DFT results

* the gas-phase oxidative addition Ru(CO)4 + CH3CH2I → Ru(C2H5)I(CO)4: ωB97X-D3(BJ) Hirshfeld atomic charge q(Ru) in the product 0.27 e
* free-standing rock-salt (Fm-3m) AlN(110) slab with 3 cation layers, bare surfaces: r2SCAN+rVV10 (remark: not checked against measurements; unsure, as the film's gap is nearly or fully closed in r2SCAN+rVV10; rough) ΔE(S→T) 1.5 eV
* an adlayer of atomic Cl on W(110), 1.14 nm² cell: rev-vdW-DF2 surface work function at 12.3 adsorbates/nm² 5.40 eV, mean Bader charge per adsorbate at 12.3 per nm² -0.49 e, surface work function at 14.1 adsorbates/nm² 5.83 eV, mean Bader charge per adsorbate at 14.1 per nm² -0.47 e
* low-k organosilicate glass (SiCOH) with a 1:1 CH3:Si ratio (Si22C22O33H66 supercell), reaction Si-O + H2O → Si-OH + H-O of one molecule with one Si-O bond, at a typical Si–O–Si linkage of 130°, breaking bond 1.63 Å, target Si bonded to 3 O and 1 C, leaving O to 2 Si: r2SCAN+rVV10 (remark: this method missed its lab check on reaction energies; the glass is a bond-switching model) energy of the product minus that of the free molecule plus the empty glass -0.01 eV
* amorphous SiO2 surface bearing 4.1 OH groups per nm², reaction [C2H2N3]* + HfCl4 → Cl* + [C2H2N3]HfCl3 at a full inhibitor layer of 1,2,4-triazole (bound by triazole + OH* → C2H2N3* + H2O; 3.4 per nm²), 1.45 nm² periodic slab, gas held at 10 Pa: transition-state theory on rev-vdW-DF2//r2SCAN+rVV10 (remark: not checked against measurements; an unconfirmed saddle; one patch of a glass that a learned potential made; the slab has a lower form; with estimated vibrations) Arrhenius activation energy at 250 °C, relative to the adsorbed state 1.81 eV, log10 k_fwd (k_fwd in s⁻¹, adsorbed reactant) at 250 °C -4.3, decadic logarithm of the reverse reaction rate constant, k in s⁻¹, at 250 °C 3.3, log10 of the probability of reaction per gas-surface collision at 250 °C -9.3
* orthorhombic Hf0.5Zr0.5O2 between W(001) electrodes with 6.0 more O per nm², O atom (bonded to 2 W at 2.03 to 2.17 Å and 2 Zr at 2.13 to 2.20 Å; 2.4 Å from the defect's centre; 1.5 Å outside the electrode's outer plane that the polarization points towards) at interstitial H (0.4 Å outside the electrode's outer plane that the polarization points towards) in a stack: PBEsol ΔSCF on r2SCAN geometries (remark: atoms' shifts narrowly missed their lab check; one small model of the interface; the stack has a lower, rebuilt form; the shift's zero is unsure by a few tenths of an eV) core-level O 1s binding-energy shift (relative to the mean line 3 to 5.5 Å from the metal in the orthorhombic Hf0.5Zr0.5O2 without the defect) 0.25 eV, initial-state part of the O 1s shift (relative to the mean line 3 to 5.5 Å from the metal in the orthorhombic Hf0.5Zr0.5O2 without the defect) 0.77 eV, final-state (screening) part of the O 1s shift (relative to the mean line 3 to 5.5 Å from the metal in the orthorhombic Hf0.5Zr0.5O2 without the defect) -0.52 eV
* Si4O5N2 (amorphous), reaction Si-O + HF → Si-F + H-O of one molecule with one Si-O bond, in the activated complex formed at one typical bond 1.61 Å long, with 2 O and 2 N around the attacked silicon and 2 Si around the outgoing oxygen at 167° to the bond: r2SCAN+rVV10 (remark: a learned potential made the glass; other bonds change too; a higher saddle may lie on the way) imaginary normal-mode frequency with the remainder of the glass matrix immobilized 396 cm^-1, internuclear distance r between the attacked silicon and the leaving oxygen 1.81 Å, internuclear distance r between the attacked silicon and the fluorine of the attacking molecule 1.67 Å, F–H distance (F from the molecule, H the transferred atom) 3.22 Å, distance d(O–H) between the leaving and transferred atoms 1.62 Å
* bare Mo(110), HfCl4 adsorbed on a full inhibitor layer of butylphosphonic acid (bound by BuPO3H2 → PC4H10O3* + ½ H2; 5.9 per nm²), 1.54 nm² cell: r2SCAN+rVV10 (remark: not checked against measurements) molecular adsorption energy (negative if bound) -0.36 eV
* elementary step Al(N(CH3)2)3I* → Al(N(CH3)2)3* + I* over the Al-terminated (110) surface of γ-TiAl: harmonic transition-state theory on optB88-vdW//rev-vdW-DF2 (remark: the same calculation in rev-vdW-DF2 missed its lab check on barriers) log₁₀ of the forward rate constant k_f (s⁻¹) at 200 °C 4.8, log₁₀ of the forward rate constant k_f (s⁻¹) at 300 °C 6.3, log₁₀ of the forward rate constant k_f (s⁻¹) at 400 °C 7.4, log₁₀(k_−1/s⁻¹), reverse step, per site with θ = 1 for each reacting adsorbate, T = 300 °C 4.0
* Pt(111) (clean surface), acetic acid adsorbed, 1.07 nm² supercell: RPBE//r2SCAN+rVV10 (remark: not checked against measurements; its electronic state is in doubt) molecular adsorption energy (negative if bound) 0.07 eV
* a-InGaZnO4, Zn atom (bonded to 4 O; 3.74 Å from the defect) at an O vacancy holding two H (charge +2; as one H on metal and a hydroxyl; the missing O was bonded to 2 Ga and 1 Zn; nearest metals Ga at 2.0 Å, Zn at 2.1 Å, Ga at 2.5 Å, Ga at 3.1 Å and In at 3.4 Å): r2SCAN meta-GGA (remark: not checked against measurements; a learned potential made the glass; without the cell's charged background, about 0.2 eV higher per unit of positive charge; with the core hole its sign may differ) initial-state contribution to the Zn 1s binding energy shift from the average over Zn atoms in the defect-free film 0.28 eV, initial-state ΔBE(Zn 1s) vs. the same atom without the defect 0.10 eV
* polar Pca2₁ phase of ZrO2 with 9.38 cat.% Mn and compensating vacancies on 4.69% of O sites, 0 GPa, Zr29Mn3O61 quasirandom supercell, single configuration: DFT (PBEsol) (remark: not checked against measurements; a more distorted form of the stress-free polar phase is lower) ⟨ε_∞⟩ 5.57
* the aqueous equilibrium [Co(H2O)6]²⁺ + C4H4O4²⁻ ⇌ [Co(C4H4O4)(H2O)5] + H2O, ligand, in any protonation state: succinate: LC-ωPBE-D3(BJ)/SMD//B3LYP-D4 with no outer waters (remark: the same calculation in ωB97M-V/SMD missed its lab check; the method's mean absolute error on like measurements is 8.8 log units) log K for binding at 25 °C 12.5
* wz-GaN:Be,Si with 8.33% Be and 8.33% Si as percentages of all cation sites, single-domain, fully relaxed Ga40Be4Si4N48 supercell, one special quasi-random structure: r2SCAN+rVV10 (remark: this method missed its lab check) piezoelectric charge constant d33 2.2 pm/V, piezoelectric charge constant d31 -1.2 pm/V, piezoelectric charge constant d15 -2.5 pm/V, film piezoelectric modulus d33,f under substrate clamping, along c 1.62 pm/V
* the sublimation Ga2I6(s) → Ga2I6(g), molecular crystal, space group P21/c, 2 formula units per primitive cell: rev-vdW-DF2 (remark: this method missed its lab check on differences between like compounds; probably too high, as the crystal has no thermal expansion or disorder) Δ_subS at 298 K and 1 bar 213 J/(mol K)
* the aqueous cleavage of the Ge-H bond of Ge(GeH3)2(OH)-H (a cluster model of germanium) by HF2⁻, 3 further explicit waters, etchant at 1 mol/L, associative path: ωB97M-V/C-PCM//B3LYP-D4 (remark: this method missed its lab check; no saddle was found, so a constrained structure stands in for it) Gibbs free energy change at 25 °C from the separated reactants to transition state 1 (Ge-F bond-forming step) 63.6 kJ/mol